Computed values

A gain peak (mostly the symmetric C-H stretch of CH3 bonded to C) in the infrared difference spectrum (after less before, reacting groups only, field normal to the surface, 20 cm-1 line width) of the step ZnEt* → Zn* + Et* (earlier: ZnEt2 dissociates at its bond to Et) on bare Ir(111) (1.0 nm² cell) was studied in r²SCAN+rVV10 (remark: such values missed their lab check in r2SCAN+rVV10; noisy force constants; the product may have lower forms), where its harmonic vibrational wavenumber ν̃ equals 2951 cm-1. The Hf_Ga–Ca_Ga center in monoclinic gallium sesquioxide (in its lowest form at each charge) was studied in HSE06 (remark: not checked against measurements), where its change in defect formation energy at -1.5% volumetric strain under hydrostatic deformation, charge state 0 equals 351 meV, its change in defect formation energy at +1.5% volumetric strain under hydrostatic deformation, charge state 0 equals -345 meV, its strain-induced shift in formation energy under -2% in-plane biaxial strain on (001), charge state q = 0 equals 668 meV, its strain-induced shift in formation energy under +2% in-plane biaxial strain on (001), charge state q = 0 equals -692 meV, its formation energy relative to the unstrained crystal at -1% strain under [100] uniaxial stress, defect charge 0 equals 74 meV and its formation energy relative to the unstrained crystal at +1% strain under [100] uniaxial stress, defect charge 0 equals -73 meV. Vacancy-mediated Fe diffusion on the Al sublattice in theta-aluminum(III) oxide [C2/m, no. 12] (path: the lowest for long-range travel along one line, charge -3) was studied in PBEsol (remark: a rival form or path lies close; the supercell may bias an open shell's anisotropy; not checked against measurements), where its lowest principal value of the elastic dipole difference, saddle point minus orientation-averaged ground state (positive = expansive) equals -13.0 eV, its intermediate principal component of the activation elastic dipole, saddle point minus orientation-averaged ground state (positive if it expands the crystal) equals -1.2 eV and its largest eigenvalue of ΔPij = Pij(saddle) − ⟨Pij(ground state)⟩ averaged over orientations (positive for lattice expansion) equals 1.8 eV. Within r²SCAN+rVV10//rev-vdW-DF2, SiH3SiH2_ad on the molybdenum (110) facet already bearing Cp ligands at a surface density of 2.3 nm⁻² (1.75 nm² cell) (remark: the same calculation in rev-vdW-DF2 missed its lab check on clean surfaces; an adsorbate has partly split; an adsorbed state may be short-lived) is found to have a ΔE_form (ref. SiH4(g) and H2(g)) of -4.05 eV. a single W adatom at a densely packed step edge of Rh(100) was studied in PBEsol (remark: the adatom is metastable, as it's lower once it enters or rearranges the surface), where its d(Rh)_min at the bottom of the step equals 2.40 Å, its atoms-in-molecules (Bader) charge at the step foot equals 0.84 e and its magnitude of the Hirshfeld spin moment at the step's foot equals 0.00 μB. An In atom (bonded to 6 O; 3.68 Å from the defect) at interstitial H (charge -1; as a hydroxyl; nearest metals Zn at 2.5 Å, In at 2.5 Å, Zn at 2.6 Å, In at 2.7 Å and Zn at 2.7 Å) in amorphous ternary oxide containing indium and zinc in a mole ratio of 1 to 3 was studied in r²SCAN (remark: such values missed their lab check, which had only other elements; a learned potential made the glass; it may ionize in a larger cell; metals trap two of the electrons, and in HSE06 such forms are almost never as stable as charge +1), where its ¹¹⁵In C_Q equals 132 MHz and its electric-field-gradient (EFG) asymmetry η equals 0.54. V_N near the interfaces of Si3N4 on polar-terminated GaN (1.4 Å into the GaN from interface 1, the Ga face, (0001), of GaN against Si3N4) was studied in r²SCAN (remark: one site in one model; one charge is only metastable; the same calculation in HSE06 missed its lab check), where its ε(+3/+2) − E_VBM, GaN equals -0.06 eV, its ε(+3/+1) − E_VBM, GaN equals -0.10 eV and its ε(+2/+1) − E_VBM, GaN equals -0.14 eV. Within HSE06, P on Si's site in ZrSiO4 [I41/amd] (charge -2, spin 1/2, about C1 symmetry, nucleus: O with 1 P at 1.66 Å and 2 Zr at 2.10 to 2.22 Å, 1.66 Å from the atom with the most spin) (remark: this charge is never the stable one) is found to have a Fermi contact hyperfine coupling a_iso of ¹⁷O of -55.9 MHz, an anisotropic part b of the ¹⁷O hyperfine interaction (A∥ = a_iso + 2b) of -15.1 MHz, a ¹⁷O quadrupolar coupling constant CQ of -3.14 MHz, an EFG asymmetry (Vxx − Vyy)/Vzz of 0.49, an atomic spin population (Voronoi partitioning) of 0.101 electrons and a PAW-sphere s spin population of the atom of 0.006 electrons. Within LAK on r²SCAN geometries, an O atom (bonded to 3 In and 1 Zn; 2.38 Å from the defect) at an O vacancy (charge +2; the missing O was bonded to 2 In and 1 Ga; nearest metals Ga at 1.7 Å, In at 2.1 Å, In at 2.3 Å, In at 3.2 Å and Ga at 3.3 Å) in amorphous InGaZnO_x (In/Ga/Zn molar ratio 3/1/1) (remark: such values missed their lab check; a learned potential made the glass) is found to have an electric quadrupole coupling constant C_Q of the O-17 nucleus of -1.33 MHz. CH3C(CH)NC(CH2)NC(CH2)CH3 adsorbed on η2-CuAl(001) terminated by Al and Cu (axes b < c < a) was studied in RPBE//rev-vdW-DF2 (remark: the same calculation in rev-vdW-DF2 missed its lab check), where its ΔEf (vs. CH4(g), NH3(g), H2(g)) equals 10.22 eV. The O_P–Be_In center in zinc blende indium monophosphide [F-43m, no. 216] (charge +2, Cs symmetry, local vibrational mode: the 6th highest of 8 found about its light atoms) was studied in r²SCAN, where its ω_harm equals 364 cm-1 and its harmonic vibrational frequency with ¹⁸O substituted for ¹⁶O at the defect O atom equals 363 cm-1. SiF4 adsorbed on low-cristobalite SiO2(101) with a surface F density of 4.9 nm⁻² (coverage 0.61 per nm², intact) was studied in RPBE-D3//r²SCAN+rVV10 (remark: not checked against measurements), where its adsorption energy E_ads (negative = exothermic) equals -0.21 eV. A Zn atom (bonded to 5 O; 3.30 Å from the defect) at interstitial H (charge -1; as H on metal; nearest metals Zn at 1.7 Å, Zn at 1.7 Å, Zn at 1.7 Å, Zn at 3.3 Å and Zn at 3.4 Å) in amorphous ternary oxide containing indium and zinc in a mole ratio of 1 to 5 was studied in LAK on r²SCAN geometries (remark: such values missed their lab check; a learned potential made the glass; usually not the lowest form at this charge; the sign means little, as η is near 1), where its ⁶⁷Zn NMR quadrupolar coupling parameter C_Q equals -8.1 MHz. decomposition of Al(CH3)ClI* to AlClI* + CH3* on D0₂₃-structured (I4/mmm) ZrAl3(110) with Al termination was studied in harmonic transition-state theory on optB88-vdW//rev-vdW-DF2 (remark: the same calculation in rev-vdW-DF2 missed its lab check on barriers), where its log₁₀ of the forward rate constant kf (s⁻¹) at 200 °C equals 9.4, its log₁₀ of the forward rate constant kf (s⁻¹) at 300 °C equals 9.9, its log₁₀ of the forward rate constant kf (s⁻¹) at 400 °C equals 10.2, its log10 of the reverse rate constant in s⁻¹ at 300 °C, per site at unit coverages equals 11.3 and its log10 of the reaction probability per gas-surface collision at 300 °C equals 0.0. Within r²SCAN, a Re_Mg center in MgO (magnesium monoxide) [Fm-3m, no. 225] (net spin 1 μB at charge +4 and 2 μB at charge +3) (remark: an unsure charge correction; the carrier changes its orbital on the way; one charge would lose its carrier to a band; such barriers missed their lab check, and real ones can be far lower) is found to have a classical barrier for hole capture at charge state +3 (configuration-coordinate diagram) of 0.41 eV and an Eb (Marcus), hole capture, q = +3 of 0.40 eV. Within HSE06 on r²SCAN geometries, an In atom (bonded to 6 O at 2.08 to 2.31 Å) in amorphous InGaZnO_x (In/Ga/Zn molar ratio 4/1/1) (defect-free, quenched sample 7) (remark: such values missed their lab check, which had only other elements; a learned potential made the glass) is found to have a ¹¹⁵In C_Q of -235 MHz. Within HSE06 ΔSCF on r²SCAN geometries, an O atom (neighbours Ga at 1.81 Å (which has 4 O), Zn at 1.91 Å (4 O), In at 2.24 Å (5 O); 3.52 Å from the defect) at an O vacancy holding one H (charge -1; as H on metal; the missing O was bonded to 2 In and 2 Zn; nearest metals In at 1.7 Å, In at 2.1 Å, Zn at 2.3 Å, Zn at 2.3 Å and In at 3.2 Å) in amorphous InGaZnO_x (In/Ga/Zn molar ratio 4/2/3) (remark: not checked against measurements; a learned potential made the glass; metals trap two of the electrons, and in HSE06 such forms are almost never as stable as charge +1; without the cell's charged background, about 0.2 eV higher per unit of positive charge) is found to have an O 1s binding energy relative to the average for oxygen in the defect-free film of -0.36 eV. Within rev-vdW-DF2, gaseous MnC8H28N2Si4, the monomer of Mn2(C4H14NSi2)4 (C4H14NSi2 has SMILES C[SiH](C)[N-][SiH](C)C) (from the crystal with space group P-1, 1 formula unit per primitive cell) (remark: the crystal's bond lengths may be wrong, to judge by measurements) is found to have a lowest harmonic vibrational frequency of 6 cm-1. An O atom (bonded to 2 Ga and 1 Zn; 3.64 Å from the defect) at an O vacancy holding two H (charge 0; as two H on metals; the missing O was bonded to 2 Ga and 1 Zn; nearest metals Ga at 1.7 Å, Zn at 1.8 Å, Ga at 2.1 Å, Ga at 3.0 Å and Ga at 3.3 Å) in amorphous Ga-Zn oxide (Ga:Zn = 2:1) was studied in r²SCAN (remark: not checked against measurements; a learned potential made the glass; with the core hole its sign may differ), where its ΔEB(O 1s, initial state) with respect to the pristine-film O average equals 0.46 eV and its initial-state O 1s core-level shift (CLS) from the same atom's binding energy in the pristine structure equals 0.11 eV. Within transition-state theory on ωB97M-V//r²SCAN+rVV10, the reaction AlCl3(g) → AlCl2* + Cl* (dissociative adsorption; AlCl2 goes to the N atom and Cl to the Ga atom) at two top atoms that face each other across a trough (bare Ga and bare N) on clean GaN (10-10) facet (1.32 nm² cell) (remark: r2SCAN+rVV10 missed its lab check on barriers) is found to have a log10 of the rate constant in s⁻¹ from the adsorbed state at 700 °C of 10.9, a log10 of the rate constant in s⁻¹ from the adsorbed state at 900 °C of 11.1 and a log10 of the rate constant in s⁻¹ from the adsorbed state at 1100 °C of 11.3. Within BEEF-vdW on rev-vdW-DF2 geometries, an ordered monolayer of the carboxylic acid C8H8O2 (R-COOH → RCOO* + ½ H2, R = benzyl) on pristine (100) face of TiN (4.48 molecules per nm², 2 per cell) (remark: this kind of calculation missed its lab check; such changes were mostly too negative) is found to have a work function change upon coating of 0.42 eV. Cr interstitial migration in bixbyite diindium trioxide [Ia-3, no. 206] (path: the lowest for long-range travel, charge +3) was studied in HSE06 (remark: depends on the cell's size; not checked against measurements), where its activation energy for migration equals 1.59 eV. The W_Hf–Sc_Hf center in ordered Hf0.5Zr0.5O2 [Pc, no. 7] (polar orthorhombic phase, Hf and Zr in alternate (001) planes, charge 0, spin 1/2, about C1 symmetry) was studied in r²SCAN on HSE06 geometries, where its net spin magnetization summed over all Hf sites equals 0.01 electrons, its net spin magnetization summed over all O sites equals 0.21 electrons, its net spin magnetization summed over all Sc sites equals 0.00 electrons, its net spin magnetization summed over all W sites equals 0.73 electrons and its net spin magnetization summed over all Zr sites equals 0.04 electrons. the formation of [Cu(C7H3NO4)(H2O)]⁻ from [Cu(H2O)4]⁺ and C7H3NO4²⁻ in aqueous solution with release of 3 H2O (ligand, in any protonation state: dipicolinate) was studied in ωB97M-V/SMD//B3LYP-D4 with no outer waters (remark: this method missed its lab check; the method's mean absolute error on like measurements is 9.3 log units), where its log10 of the complex formation constant at 25 °C equals 13.1 and its ΔG° of reaction at 25 °C equals -75.1 kJ/mol. A surface Ta atom (bonded to 5 O, and to O of the adsorbate; 3.8 Å below the adsorbate-free surface's top heavy atom) beside intact adsorbed MeOH on amorphous Ta2O5 with 4.7 OH per nm² (coverage 0.79 per nm²) was studied in r²SCAN on r²SCAN+rVV10 geometries (remark: one small patch, and a learned potential made the glass; the surface is metastable, as it has a lower form), where its Bader charge on Ta in the ground state equals 2.93 e and its Bader charge on core-ionised Ta, counting the hole's positive charge equals 2.82 e. Within r²SCAN, the H_i–v_N center in h-boron nitride (at the measured lattice, charge 0) (remark: the vacancy's electrons may be shared out unevenly) is found to have an atoms-in-molecules (AIM) charge of one boron atom 1.2 Å from the defect's center of 2.09 e, an average Bader charge of 2 B atoms 1.8 Å from the defect center of 1.49 e, an average Bader charge of 2 N atoms 2.3 Å from the defect center of -2.22 e, an average Bader charge of 2 N atoms 2.5 Å from the defect center of -2.19 e, an atoms-in-molecules (AIM) charge of one boron atom 2.7 Å from the defect's center of 2.22 e and an atoms-in-molecules (AIM) charge of one boron atom 2.8 Å from the defect's center of 2.22 e. Within LAK on r²SCAN geometries, an O atom (bonded to 3 In and 1 Ga; 3.98 Å from the defect) at interstitial H (charge -1; as a hydroxyl; nearest metals Ga at 2.4 Å, In at 2.6 Å, Ga at 2.8 Å, In at 3.0 Å and In at 3.1 Å) in amorphous ternary oxide containing indium and gallium in a mole ratio of 2 to 1 (remark: such values missed their lab check; a learned potential made the glass; metals trap two of the electrons, and in HSE06 such forms are almost never as stable as charge +1) is found to have an electric quadrupole coupling constant C_Q of the O-17 nucleus of 2.36 MHz. the reaction SiH(CH3)3* → Si(CH3)3* + H* on Ru(0001) precovered with 3.1 Me-amd per nm² (1.59 nm² cell, Me-amd: N,N'-dimethylacetamidinate) was studied in rev-vdW-DF2 (remark: this method missed its lab check on clean surfaces' barriers; the barrier may be too high, as the path starts above the reactants' lowest state; the clean surface's cell may differ in width; the clean surface's value is doubtful), where its change in transition-state energy from the clean surface, with both energies relative to the gas equals 1.04 eV. Within LAK on r²SCAN geometries, orthorhombic Pmc2₁ MgZnO2 with Sb at 1.3×10²¹ cm⁻³ on 6.25% of Zn sites (ordered alloy, periodic array of neutral dopants, at the undoped r2SCAN lattice, site symmetry m, no spin-orbit coupling) (remark: not checked against measurements; another form is close in energy, and other methods may prefer it) is found to have a Fermi-surface spectral weight of the unfolded band of 64 %, a projection of the band onto Sb atoms at the Fermi surface of 15 % and a percentage contribution of the replaced atom to the undoped band at the Fermi level of 2.0 %. Within PBEsol ΔSCF on r²SCAN+rVV10 geometries, a surface Co atom (bonded to 7 Si, and to Ga of the adsorbate; 0.6 Å below the adsorbate-free surface's top heavy atom) beside reacted GaCl3 (split into Cl2Ga (on Co and Si) and Cl (on Co and Si)) on uncovered (111) face of CoSi2 with a terminal silicon–cobalt–silicon trilayer (coverage 0.91 per nm²) (remark: its lab check passed, but had no case like this; other products may be lower) is found to have a Co 2p3/2 CLS relative to the substrate component of -0.05 eV. I trapped at a vacancy of Ta in TaN [P-62m] (the lowest of the inequivalent Ta sites, I next to 3 N and 1 Ta) was studied in r²SCAN (remark: not checked against measurements; the small cell strains the interstitial, raising its energy; includes the vacancy's move to another kind of site), where its binding energy Eb between the vacancy and the I interstitial (zero-point vibrations omitted, positive if binding is favourable) equals 7.66 eV and its ZPE-corrected binding energy of interstitial iodine to the vacancy (positive for attraction) equals 7.68 eV. An O atom (bonded to 3 Ga; 3.16 Å from the defect) at an O vacancy with one H 2.2 Å away (charge -1; as H on metal; the missing O was bonded to 3 Ga; the metals nearest to the vacant site are Ga at 1.6 Å, Ga at 1.6 Å, Ga at 2.5 Å, Ga at 3.2 Å and Ga at 3.3 Å) in amorphous InGaZnO_x (In/Ga/Zn molar ratio 1/3/2) was studied in r²SCAN (remark: such values missed their lab check; a learned potential made the glass; metals trap two of the electrons, and in HSE06 such forms are almost never as stable as charge +1), where its electric quadrupole coupling constant C_Q of the O-17 nucleus equals 4.59 MHz and its electric-field-gradient (EFG) asymmetry η equals 0.60.